crystal  symmetry  theory  remark  electron effective mass m* [m_e]
ordered Mg$_{0.4}$Cd$_{0.4}$Zn$_{0.2}$S  Cm, No. 8  r2SCAN meta-GGA  -  0.23
Te$_{2}$As$_{2}$S  R$\bar{3}$m, No. 166  BEEF-vdW  -  0.10
SrZn$_{2}$O$_{3}$  Immm, No. 71  r2SCAN meta-GGA  -  0.30
BaAuO4  P-1  LDA+U  -  1.26
Ag$_{3}$NbS$_{2}$Se$_{2}$  Cmm2, No. 35  vdW-DF3-opt1  doubtful  1.22
SnGe3Se2Te2  R3m  r2SCAN+rVV10  -  0.30
ordered Bi$_{2}$S$_{2.5}$Te$_{0.5}$  C2/m, No. 12  HSE03  -  0.20
Ba4BiP3O10  P1  r2SCAN meta-GGA  doubtful: this method may have relaxed the cell to another structure than the given one  1.20
Sr$_{3}$S$_{2}$Te  P$\bar{3}$m1, No. 164  r2SCAN meta-GGA  -  0.40
ordered Sn$_{0.75}$Ge$_{0.25}$S  Pm, No. 6  rev-vdW-DF2  -  0.29
CsZnSbCl$_{6}$  P312, No. 149  r2SCAN meta-GGA  -  1.36
ordered YTlS$_{0.5}$Se$_{1.5}$  P3m1, No. 156  DFT-LDA  -  0.42
CsMg$_{2}$Cd$_{2}$P$_{3}$  R$\bar{3}$m, No. 166  r2SCAN meta-GGA  -  0.34
BaSrMgAs$_{2}$  Cm, No. 8  r2SCAN meta-GGA  doubtful  0.40
HfPd$_{2}$O$_{6}$  P$\bar{3}$1m, No. 162  vdW-DF-cx  -  0.51
ordered TiS$_{2}$Br$_{1.5}$Cl$_{0.5}$  P1, No. 1  rev-vdW-DF2  -  2.64
BaSrCaF$_{6}$  Imm2, No. 44  optB88-vdW  -  0.52
ordered In$_{0.2}$Ga$_{0.4}$Al$_{0.4}$P  Imm2, No. 44  DFT (PBEsol)  doubtful  0.35
MgAg2SnS4  I-4  DFT (PBEsol)  -  0.14
ZnSn$_{3}$O$_{4}$  Pmm2, No. 25  rVV10  -  0.55
MgCd2Sn2Te5  I-4m2  HISS  -  1.37
H$_{8}$PNF$_{2}$  F$\bar{4}$3m, No. 216  r2SCAN meta-GGA  -  0.78
ordered Sc$_{0.5}$In$_{0.5}$N  R$\bar{3}$m, No. 166  r2SCAN meta-GGA  -  0.73
ordered Zn$_{0.25}$Cd$_{0.5}$Hg$_{0.25}$S$_{0.75}$Se$_{0.25}$  Pm, No. 6  DFT-LDA  -  0.05